Computed values

When chi-Co3W (-3% (0001) biaxial strain) is calculated with PBEsol, the electronic density of states near the Fermi level (within about 0.2 eV) is 0.864 states/eV per atom, the spin polarisation of the electronic states near the Fermi level is -0.46 %, the largest atomic spin magnetic moment is 0.231 Bohr magnetons, the energy difference ΔE with respect to the unstrained lattice is 44.63 meV atom⁻¹ and the average in-plane stress (σxx + σyy)/2 (tensile > 0) is -22.48 GPa.
We ran r2SCAN on RuCuZn [P4/nmm] and found that its electronic density of states near the Fermi level (within about 0.2 eV) is 0.471 states/eV per atom.
When Au3AsSe4 [P-43m] is calculated with LDA, the electronic density of states near the Fermi level (within about 0.2 eV) is 0.589 states/eV per atom.
When NbAl [P4/nmm] is calculated with HSE06, the electronic density of states near the Fermi level (within about 0.2 eV) is 0.518 states/eV per atom and the Fermi velocity averaged over the Fermi surface is 5.222 10⁵ m/s.
When HfPdNi2Ge2 [P4mm] is calculated with LDA, the electronic density of states near the Fermi level (within about 0.2 eV) is 0.996 states/eV per atom.
We ran PBEsol on zirconium hafnium nitride (ZrHfN2) [Pmmn] and found that its electronic density of states near the Fermi level (within about 0.2 eV) is 0.304 states/eV per atom, its modulus of rigidity (Hill average) is 170.1 GPa, its modulus of elasticity (Hill average) is 424.2 GPa, its polycrystalline Poisson's ratio ν (Hill average) is 0.247, its longitudinal sound velocity vl (polycrystalline) is 6.883 km s⁻¹ and its polycrystalline transverse sound velocity is 3.990 km s⁻¹.
We ran MS0 on CuNiGaAl [P4mm] and found that its electronic density of states near the Fermi level (within about 0.2 eV) is 0.230 states/eV per atom and its Fermi velocity averaged over the Fermi surface is 9.102 10⁵ m/s.
We ran LDA on AuRhCuZn intermetallic [F-43m] and found that its electronic density of states near the Fermi level (within about 0.2 eV) is 0.219 states/eV per atom and its Fermi velocity averaged over the Fermi surface is 8.041 10⁵ m/s.
We ran mBEEF on δ′-NbN [P63/mmc] (+0.5% biaxial strain in the (11-20) plane) and found that its electronic density of states near the Fermi level (within about 0.2 eV) is 0.191 states/eV per atom, its Fermi velocity averaged over the Fermi surface is 4.468 10⁵ m/s, its energy difference ΔE with respect to the unstrained lattice is 2.770 meV atom⁻¹ and its average in-plane stress (σxx + σyy)/2 (tensile > 0) is 3.412 GPa.
When 1T-TiTe2 [P-3m1] (+1% uniaxial strain along [1-100]) is calculated with GW (G0W0 from PBEsol), the electronic density of states near the Fermi level (within about 0.2 eV) is 0.350 states/eV per atom and the Fermi velocity averaged over the Fermi surface is 3.993 10⁵ m/s.
When scandium zinc carbide (Sc3ZnC) [P6_3/m] is calculated with revTPSS, the electronic density of states near the Fermi level (within about 0.2 eV) is 0.722 states/eV per atom.
We ran r2SCAN on zirconium cobalt silicide (Zr2CoSi2) [Immm] and found that its electronic density of states near the Fermi level (within about 0.2 eV) is 0.550 states/eV per atom.
We ran HSE06+D3(BJ) on Sc2N [R-3m] and found that its electronic density of states near the Fermi level (within about 0.2 eV) is 0.556 states/eV per atom, its modulus of rigidity (Hill average) is 55.04 GPa, its modulus of elasticity (Hill average) is 143.3 GPa, its elastic constant C11 is 275.3 GPa, its elastic constant C12 is 71.14 GPa and its elastic constant C13 is 36.85 GPa.
We ran PBEsol on WTi2Ru5 intermetallic [Fmm2] (in the WMo2Ru5 lattice) and found that its electronic density of states near the Fermi level (within about 0.2 eV) is 1.130 states/eV per atom.
We ran vdW-DF-C09 on zirconium vanadium carbide (ZrV3C4) [Pmm2] (in the TiV3C4 lattice) and found that its electronic density of states near the Fermi level (within about 0.2 eV) is 0.489 states/eV per atom.
When MnP-type nickel monosilicide ((100) biaxial strain, ε∥ = +2%, ε⊥ = 0) is calculated with rSCAN (remark: doubtful), the electronic density of states near the Fermi level (within about 0.2 eV) is 0.255 states/eV per atom.
When PtAg2Zn3 intermetallic [P4/mmm] is calculated with LDA, the electronic density of states near the Fermi level (within about 0.2 eV) is 0.274 states/eV per atom.
When elemental bismuth-I is calculated with HSE06, the electronic density of states near the Fermi level (within about 0.2 eV) is 0.045 states/eV per atom.
When MoW3 intermetallic [P2/m] (in the TiW3 lattice) is calculated with r2SCAN+D3(BJ)-ATM, the electronic density of states near the Fermi level (within about 0.2 eV) is 0.428 states/eV per atom, the Fermi velocity averaged over the Fermi surface is 8.018 10⁵ m/s, the polarization-averaged intraband plasma energy is 7.696 eV and the direction-averaged ρλ is 7.968 10⁻¹⁶ Ω m².
When NiIn2 intermetallic [Fm-3m] (-1% (001) biaxial strain) is calculated with WC, the electronic density of states near the Fermi level (within about 0.2 eV) is 0.447 states/eV per atom, the Fermi velocity averaged over the Fermi surface is 9.540 10⁵ m/s, the energy difference ΔE with respect to the unstrained lattice is 1.859 meV atom⁻¹ and the average in-plane stress (σxx + σyy)/2 (tensile > 0) is -1.644 GPa.
We ran r2SCAN on Hf3BN2 [Immm] (-1.5% (001) biaxial strain) and found that its electronic density of states near the Fermi level (within about 0.2 eV) is 0.213 states/eV per atom, its energy difference ΔE with respect to the unstrained lattice is 9.557 meV atom⁻¹ and its average in-plane stress (σxx + σyy)/2 (tensile > 0) is -8.474 GPa.
When Rh3CuAl2 intermetallic [P4/mmm] is calculated with r2SCAN, the electronic density of states near the Fermi level (within about 0.2 eV) is 0.457 states/eV per atom, the polarization-averaged intraband plasma energy is 5.117 eV, the bare in-plane plasma frequency ωp,ab is 5.475 eV, the free-carrier plasma energy in the c direction is 4.311 eV, the direction-averaged ρλ is 11.00 10⁻¹⁶ Ω m² and the resistivity–mean free path product in the basal plane is 9.408 10⁻¹⁶ Ω m².
When ZnAu2GeSe4 [I-42m] is calculated with PBEsol, the electronic density of states near the Fermi level (within about 0.2 eV) is 0.112 states/eV per atom.
We ran PBEsol on NiPtGe2Si2 [R-3m] (+2.4% [0001] uniaxial strain) and found that its electronic density of states near the Fermi level (within about 0.2 eV) is 0.350 states/eV per atom, its energy difference ΔE with respect to the unstrained lattice is 1.460 meV atom⁻¹ and its uniaxial stress (+ tensile, − compressive) is 1.500 GPa.
When TiMo5AlAg [Pmm2] is calculated with rev-vdW-DF2, the electronic density of states near the Fermi level (within about 0.2 eV) is 0.942 states/eV per atom.
We ran r2SCAN on CaZnAl6 intermetallic [P4/mmm] and found that its electronic density of states near the Fermi level (within about 0.2 eV) is 0.241 states/eV per atom.
When PtRh3 intermetallic [P4/mmm] (in the PtAu3 lattice) is calculated with TPSS, the electronic density of states near the Fermi level (within about 0.2 eV) is 1.920 states/eV per atom and the Fermi velocity averaged over the Fermi surface is 3.079 10⁵ m/s.
We ran LDA on Ir2AgZn3 intermetallic [Cmmm] and found that its electronic density of states near the Fermi level (within about 0.2 eV) is 0.206 states/eV per atom.
When ZnPt2In [Pmm2] is calculated with SCAN, the electronic density of states near the Fermi level (within about 0.2 eV) is 0.250 states/eV per atom and the Fermi velocity averaged over the Fermi surface is 11.36 10⁵ m/s.
When Ta3Ru2In3 intermetallic [P-62m] is calculated with LDA, the electronic density of states near the Fermi level (within about 0.2 eV) is 0.440 states/eV per atom.
When NbRuIrCo intermetallic [Pmmm] is calculated with HSEsol, the electronic density of states near the Fermi level (within about 0.2 eV) is 0.457 states/eV per atom, the Fermi velocity averaged over the Fermi surface is 6.030 10⁵ m/s, the modulus of rigidity (Hill average) is 188.0 GPa, the modulus of elasticity (Hill average) is 472.8 GPa, the polycrystalline Poisson's ratio ν (Hill average) is 0.257 and the longitudinal sound velocity vl (polycrystalline) is 6.426 km s⁻¹.
When Nb2Pt intermetallic [I4/mcm] (+1.6% (001) biaxial strain) is calculated with LDA, the electronic density of states near the Fermi level (within about 0.2 eV) is 0.982 states/eV per atom.